{"formula": "CoAl3", "sg": "P63/mmc, hexagonal", "xc": "r²SCAN", "resistivity times mean free path along worst axis [×10⁻¹⁶ Ω m²]": 24.6}
{"formula": "ScFeCo2C", "sg": "P4/mmm, tetragonal", "xc": "r²SCAN", "resistivity times mean free path along worst axis [×10⁻¹⁶ Ω m²]": 76.6}
{"formula": "Ti4ZnIn3", "sg": "P4/mmm, tetragonal", "xc": "r²SCAN", "resistivity times mean free path along worst axis [×10⁻¹⁶ Ω m²]": 124}
{"formula": "Ca5Ir19Si12", "sg": "P-62m", "xc": "r²SCAN", "resistivity times mean free path along worst axis [×10⁻¹⁶ Ω m²]": 49.0}
{"formula": "TaTeS", "sg": "P21/m, monoclinic", "xc": "r2SCAN+rVV10", "resistivity times mean free path along worst axis [×10⁻¹⁶ Ω m²]": 82.2}
{"formula": "NaEu4S5", "sg": "I4/m, tetragonal", "xc": "r2SCAN+rVV10", "resistivity times mean free path along worst axis [×10⁻¹⁶ Ω m²]": 80.0, "spin polarisation of current [%]": 100}
{"formula": "Sr3Cu2Au4", "sg": "C2/m, monoclinic", "xc": "r²SCAN", "resistivity times mean free path along worst axis [×10⁻¹⁶ Ω m²]": 27.5}
{"formula": "La2In2Sn", "sg": "C2/m, monoclinic", "xc": "r²SCAN", "resistivity times mean free path along worst axis [×10⁻¹⁶ Ω m²]": 166}
{"formula": "Fe7Ni5P4", "sg": "P1", "xc": "r²SCAN", "resistivity times mean free path along worst axis [×10⁻¹⁶ Ω m²]": 33.0, "spin polarisation of current [%]": 62}
{"formula": "HoNiAl", "sg": "P-62m, hexagonal", "xc": "r²SCAN", "resistivity times mean free path along worst axis [×10⁻¹⁶ Ω m²]": 16.8}
{"formula": "NiCu3", "sg": "Cmmm, orthorhombic", "xc": "r²SCAN", "resistivity times mean free path along worst axis [×10⁻¹⁶ Ω m²]": 9.23, "spin polarisation of current [%]": 21}
{"formula": "Ni4SiB", "sg": "Pnma", "xc": "r²SCAN", "resistivity times mean free path along worst axis [×10⁻¹⁶ Ω m²]": 18.7}